First-principles data

(Ca, Hf)-codoped w-GaN with Ca on 16.7% and Hf on 16.7% of cation sites (Ga32Ca8Hf8N48 SQS (one configuration), (0001) film strained biaxially by 0%, homogeneous +P to -P or reverse switching through the layered hexagonal structure) was studied in DFT (LDA) (remark: not checked against measurements), where its switching barrier Eb equals 319.6 meV per formula unit, its relative energy of the reversed state (initial state = 0, dopants not redistributed) equals -3.0 meV per formula unit and its half the switched polarization along c equals 116.4 μC/cm2.

Within r2SCAN ΔSCF, a hydroxyl's O at interstitial H (charge +1) in amorphous gallium-zinc oxide (1:5 Ga:Zn) (remark: a learned potential made the glass; without the cell's charged background, about 0.2 eV higher per unit of positive charge; some sites include a lasting rearrangement of the glass) is found to have an O 1s core-level shift (CLS) averaged over 28 sites and referenced to the mean O binding energy in the defect-free film of 1.48 eV, an O 1s chemical shift with respect to the average O 1s binding energy in the defect-free film, lowest of 28 sites of 0.54 eV, a maximum ΔEB(O 1s) over 28 sites, referenced to the mean for O in the defect-free film of 2.24 eV, an O 1s core-level binding energy shift relative to the O average in the defect-free film, averaged over the 5 sites bonded to 1 Ga and 2 Zn of 1.99 eV and an O 1s ⟨ΔEb⟩ over the 19 sites with bonds to 3 Zn (zero at the mean O binding energy of the film without defects) of 1.41 eV.

the reaction SiHCl3* → SiCl3* + H* on Si-terminated tetragonal WSi2(112) precovered with 4.8 CH3 per nm² (1.24 nm² of surface per periodic cell) was studied in RPBE//rev-vdW-DF2 (remark: the layer rearranges into a higher form than its reference, and a lower one may exist), where its apparent activation barrier, referenced to the gas-phase reactant equals 2.59 eV.

Within rev-vdW-DF2, Ru(acac)2 adsorbed on Al-terminated RuAl(100) precovered with 7.4 Al per nm² (1.61 nm² cell, acac: acetylacetonate) (remark: this method missed its lab check on clean surfaces; it binds differently on the clean surface) is found to have a ΔE_ads relative to the clean surface (positive = weaker adsorption) of -0.01 eV.

Within r2SCAN+rVV10, a bilayer of GaSe-type In2SSe (S-In-In-Se from the bottom) on GaSe-type In2SSe (Se-In-In-S from the bottom) with its upper layer shifted 1/6 of the cell's long diagonal from AbbA AccA stacking (sites lettered from the bottom, anions in capitals, AbbA BaaB is at 1/3) (remark: not checked against measurements) is found to have a ΔE relative to AbbA BaaB stacking of 62.53 meV per unit cell and a spacing of the atomic planes bounding the van der Waals gap of 3.436 Å.

Within optB88-vdW on rev-vdW-DF2 geometries, an ordered monolayer of C6H6O (R-OH → RO* + H*, R = phenyl, H* on a surface anion) on pristine (110) face of RuO2 (remark: not checked against measurements; r2SCAN+rVV10's magnetism here may be an artefact; a small difference, which magnifies errors; at one density or more, without spin, though the layer may be magnetic) is found to have a ΔE per added molecule (2.55 → 3.40 molecules/nm², ΔE < 0 favorable) of -1.2 eV and a ΔE per added molecule (3.40 → 5.10 molecules/nm², ΔE < 0 favorable) of -1.3 eV.

Within DFT-r2SCAN, an O atom (bonded to 2 In and 1 Ga at 1.83 to 2.18 Å) in amorphous InGaZnO_x (In/Ga/Zn molar ratio 2/3/1) (no defects, quench #5) (remark: such values missed their lab check; a learned potential made the glass) is found to have a C_Q(¹⁷O) of 4.11 MHz and an electric field gradient asymmetry parameter of 0.79.

Within RPBE//PBE0-D3(BJ), the gas-phase reaction CH3C(CH3)NCHCH2 → CH3C(CH2)NCHCH2 + H (remark: not checked against measurements) is found to have a heat of reaction, ΔH, at 298 K of 326.3 kJ/mol.

Within DFT-HSE06, Re on Hf's site in HfSiO4 in I41/amd (remark: spin-orbit coupling matters here, and is left out; less sure for a partly filled d or f shell; the host's gap may be too narrow) is found to have an E(3+/2+) - E_VBM of 0.78 eV, an E_CBM - E(3+/2+) of 6.46 eV, an E(2+/1+) - E_VBM of 2.04 eV, an E_CBM - E(2+/1+) of 5.21 eV, an E(1+/0) - E_VBM of 3.12 eV and an E_CBM - E(1+/0) of 4.13 eV.

Within transition-state theory on RPBE with r2SCAN+rVV10's prefactor, a single H adatom on Mg(0001) (remark: the same calculation in r2SCAN+rVV10 missed its lab check on barriers) is found to have a hopping rate per path in the easiest direction at 25 °C of 3.1e+10 s⁻¹, a hopping rate per path in the easiest direction at 100 °C of 1.1e+11 s⁻¹ and a hopping rate per path in the easiest direction at 250 °C of 4.3e+11 s⁻¹.

Within B2GP-PLYP-D3(BJ)//ωB97X-D3(BJ), the gas-phase dissociative electron attachment e⁻ + ScCl2(NiPr2) → ScCl(NiPr2)⁻ (rearranged) + Cl (remark: not checked against measurements) is found to have a thermochemical onset at 0 K of 4.67 eV.

Ga_Hf defect near the interface between amorphous HfO2 and the amorphous In3GaZn2O8 beneath it (0.7 Å into the amorphous HfO2 from interface 2, at a site bonded to 8 O, Fermi level at the VBM of amorphous In3GaZn2O8, against α-Ga and hcp Hf) was studied in HISS (remark: one site in one model; a hybrid's energy for a metal is a doubtful reference; not checked against measurements), where its E_form(q = 0) equals 7.59 eV and its E_form(q = -1) equals 9.15 eV.

Within rev-vdW-DF2//r2SCAN+rVV10, the etch step (*AsF)(*F)2InF → the surface without it + InF3(g) (InF3 leaving; once the site has reacted with 3 F2) on bare InAs(110) (1.57 nm² cell) (remark: not checked against measurements) is found to have a reaction energy with the separated products as the final state of 1.77 eV and a desorption energy of the gaseous reaction product of 1.78 eV.

atomic H on mixed-terminated (Al/Co) CoAl(110) pre-dosed with 6.6 H per nm² (0.91 nm² of surface per periodic cell) was studied in RPBE//rev-vdW-DF2 (remark: the same calculation in rev-vdW-DF2 missed its lab check on clean surfaces), where its E_form (ref. H2(g)) equals -0.48 eV and its ΔE_ads relative to the clean surface (positive = weaker adsorption) equals 0.12 eV.

Ba on Zr's site in monoclinic ZrO2 in P21/c (net spin 2 μB at charge +2 and 1 μB at charge +1) was studied in DFT-r2SCAN (remark: the same atoms are lower as another defect; one charge would lose its carrier to a band; the host also self-traps holes; from an extrapolated curve; such barriers missed their lab check, and real ones can be far lower), where its classical thermal barrier for hole capture from the 1D configuration-coordinate model, starting charge state +1 equals 0.25 eV and its Marcus activation energy for hole capture by the defect in charge state +1 equals 0.26 eV.

FE PbZr0.5Ti0.5O3 (tetragonal, P4mm, (001) orientation) between the Ir-terminated faces of two IrAl(001) electrodes shorted together (17 cation planes thick, ending in PbO, ordered alloy, CsCl-type IrAl strained to fit the film, abrupt single-domain model) was studied in PBEsol on r2SCAN+rVV10 geometries (remark: the same calculation in r2SCAN+rVV10 missed its lab check; the electrode is strained by up to 5.7%; includes any change in the interface's bonding), where its electron barrier with polarization pointing away from the electrode minus that with it pointing toward the electrode equals -0.05 eV.

Within ωB97M-V/SMD//B3LYP-D4, the first transition state in the aqueous cleavage of the Ge-Ge bond of Ge(GeH3)(OH)F-GeH3 (a cluster model of germanium) by OH⁻ (3 further explicit waters, etchant at 1 mol/L, associative path; at this point: Ge-O forms and H transfer) is found to have a Wiberg bond order between the central Ge and the leaving Ge of 0.93, an IAO net charge q(Ge) of the central atom of 0.96 e, a q_IAO(leaving Ge) of 0.26 e and a Wiberg bond order of the Ge–O bond being formed of 0.26.

Within HSE06-D3(BJ)//r2SCAN+rVV10, the reaction SiH2CH3* + H* → SiH2* + CH4(g) (elimination from an adsorbed fragment; the group's CH3 leaves with the other site's H) at two neighbouring rebonded atoms at a step's foot (Si-SiH2CH3 and Si-H) on stepped Si(001)-(2×1) with rebonded SB steps, H-terminated except at the reaction site (cell cross-section 4.73 nm² parallel to the surface) (remark: not checked against measurements) is found to have a reaction barrier referenced to the starting point of the path of 2.89 eV.

Within DFT-r2SCAN, heavily doped AlAs (F-43m) with 1.56% substitution of Al by Sn ([Sn] = 3.4×10²⁰ cm⁻³) (periodic neutral impurities, r2SCAN lattice of the undoped host, spin-orbit coupling neglected) (remark: not checked against measurements; its carriers are neither clearly free nor bound) is found to have a change in VBM energy due to doping, with the host atom cores as reference of -0.017 eV, a valence-band-edge spectral weight after doping of 99 %, a fraction of the valence band edge state on tin of 0.4 %, a host-core-aligned shift of the conduction band minimum (CBM) with doping of -0.027 eV, a spectral weight PKm(k) of the conduction band edge state of 99 % and a Sn-projected weight of the conduction-band edge of 3.1 %.

An unsupported (100) film with a thickness of 1.06 nm, made of cubic TiN in Fm-3m (slab of 5 atomic layers, ordered F adlayer (5.6 atoms/nm²) on the top surface, 300 K, transport along [001]) was studied in PBEsol on rescaled r2SCAN geometries (remark: not checked against measurements), where its ballistic Landauer conductance per width equals 13.8 G₀/nm, its ballistic conductance per unit area equals 1.02 ×10¹⁵ S/m², its ballistic G/A as a fraction of the bulk value equals 0.897, its ratio of electrical conductivity to that of the bulk for a common constant relaxation time equals 0.780 and its ballistic conductance ratio G/G_clean (same crystallographic direction) equals 0.851.

The Rh_Si defect in orthorhombic ZrSi2 in Cmcm (most favorable crystallographically distinct site) was studied in optB86b-vdW on r2SCAN geometries (remark: not checked against measurements), where its heat of solution of rhodium (references: bulk Rh and bulk Si) equals -0.35 eV.

Within harmonic transition-state theory on optB88-vdW//rev-vdW-DF2, the dissociation of adsorbed RuCl2(CO)3 to adsorbed RuCl2(CO)2 and CO on the Ru(0001) surface with CH3 preadsorbed at a coverage of 3.9 nm⁻² (1.02 nm² of surface per periodic cell) (remark: the same calculation in rev-vdW-DF2 missed its lab check on clean surfaces' barriers; it may split as it lands; may be too fast, as any rise to the separated fragments isn't counted) is found to have a log10(kf/s⁻¹) at 200 °C of 9.2, a log10(kf/s⁻¹) at 300 °C of 9.7 and a log10(kf/s⁻¹) at 400 °C of 10.1.

the second transition state of H3PO4-aided water attack on the SiGe model cluster SiH(GeH3)2-GeH3 in aqueous solution (Si–Ge cleavage pathway) (3 further explicit waters, etchant at 1 mol/L, direct path with no adduct; at this point: 3 H transfers) was studied in ωB97M-V/SMD//B3LYP-D4, where its IAO net charge q(Si) of the central atom equals 0.74 e and its q_IAO(leaving Ge) equals -0.11 e.

The K_i defect in α-quartz GeO2 was studied in DD-RSH-CAM (remark: a lower state may be missing; this method missed its lab check on levels), where its ZPL position for hole capture by a center of charge 0 equals 8.15 eV, its Franck-Condon shift dFC for capture of a hole by a center of charge 0 equals 2.15 eV, its average phonon energy for hole capture in charge state 0 equals 65 meV, its lower bound to the Huang-Rhys S factor for hole capture at a centre in charge state 0 equals 33.0, its classical hole capture barrier (q = 0) equals 4.19 eV and its luminescence band maximum for radiative capture of a hole by the defect with charge 0 equals 6.00 eV.

Within DFT-r2SCAN, an O atom (bonded to 2 In, 1 Ga and 1 Zn; 2.15 Å from the defect) at an O vacancy (charge 0; the missing O was bonded to 1 In, 1 Ga and 1 Zn; nearest metals Zn at 2.1 Å, In at 2.3 Å, Ga at 2.5 Å, Ga at 2.6 Å and Zn at 3.2 Å) in amorphous InGaZnO_x (In/Ga/Zn molar ratio 3/2/1) (remark: such values missed their lab check; a learned potential made the glass) is found to have a C_Q(¹⁷O) of 1.91 MHz and an electric field gradient asymmetry parameter of 0.86.

An O atom (bonded to 2 In and 1 Ga at 1.81 to 2.18 Å) in amorphous InGaZnO_x (In/Ga/Zn molar ratio 3/1/1) (no defects, quench #6) was studied in DFT-r2SCAN (remark: such values missed their lab check; a learned potential made the glass), where its C_Q(¹⁷O) equals 4.82 MHz and its electric field gradient asymmetry parameter equals 0.45.

Within ωB97M-V/SMD//B3LYP-D4, the aqueous cleavage of the Si-O bond of Si(OH)3-OPO(OH)2 (a cluster model of phosphosilicate glass) by water (helped by NH3) (3 further explicit waters, etchant at 1 mol/L, associative path) (remark: this method missed its lab check) is found to have an Eel(reactant complex) − Eel(separated reactants) of -138.4 kJ/mol, an electronic energy of the first saddle point (Si–O bond making with H transfer) relative to the separated-reactant asymptote of -86.8 kJ/mol, an electronic energy of the adduct intermediate relative to the separated reactants of -104.9 kJ/mol, a TS2 electronic energy (Si-O bond breaks, vs. free reactants) of -98.5 kJ/mol and an electronic energy ΔE of the product complex referenced to the free reactants of -133.7 kJ/mol.

An ordered monolayer of the amine C10H6F17N (R-NH2 → RNH2*, R = 1H,1H,2H,2H-perfluorodecyl) on bare θ-TaN(0001), ending in Ta (3.84 molecules per nm², 2 per cell) was studied in rev-vdW-DF2 (remark: not checked against measurements), where its WF of the uncoated surface equals 5.29 eV.

an additional Cl atom in a-TiSi (in one cell, at the highest saddle of the easiest endless path, with nearby atoms Ti 2.22, Ti 2.43, Si 2.53, Ti 2.75 Å away) was studied in DFT-r2SCAN (remark: a learned potential made the glass; no mode is imaginary here, as the unstable one also moves the host), where its lowest of the three normal-mode frequencies of chlorine in a rigid host equals 86 cm⁻¹, its middle of the three Cl normal-mode frequencies in a rigid host equals 259 cm⁻¹ and its vibrational frequency ν_max of Cl (highest of 3 modes, fixed host) equals 354 cm⁻¹.

Within HSE06 + one-dimensional multiphonon theory, the O_i defect in ZrHfO4 in Pc (overall spin moment 0 μB when the defect charge is +2, 1 μB when it is +1, metastable arrangement when it is +1) (remark: one charge is never the lowest (negative U); the carrier changes its orbital on the way; the host also self-traps holes; such values missed their lab check badly, and real capture can be far faster) is found to have a direct nonradiative multiphonon hole capture cross section at T = 300 K, initial charge state +1 of 3.8e-19 cm², a direct nonradiative multiphonon hole capture cross section at T = 150 K, initial charge state +1 of 4.7e-21 cm², a direct nonradiative multiphonon hole capture cross section at T = 450 K, initial charge state +1 of 3.6e-18 cm², a direct multiphonon rate coefficient for hole capture at T = 300 K into the defect with initial charge q = +1 of 2.8e-12 cm³/s and an activation energy of the hole capture cross section near 300 K for charge state +1 of 0.16 eV.

Within one-shot HSE06 on r2SCAN+rVV10 orbitals and geometries, a free-standing (210) film of 8 cation layers cut from antipolar orthorhombic (Pbca) HfO2 (indexed on a 10.0 × 5.2 × 5.0 Å cell, with 3 H2O taken up on each face per 73 Å² cell) (remark: not checked against measurements; sensitive to the arrangement of H) is found to have an ionization potential change ΔI compared with the bare slab (bulk valence band top to vacuum level, both faces averaged) of 0.36 eV.

the gas-phase proton-transfer reaction SiF3OCH3 + CH3OH → SiF2(OCH3)2 + HF was studied in CCSD(T)//ωB97X-D3(BJ) (remark: the same calculation in ωB97M-V missed its lab check on activation energies), where its H(TS) − H(separated reactants) at 298 K on the singlet (S = 0) surface equals 85.9 kJ/mol.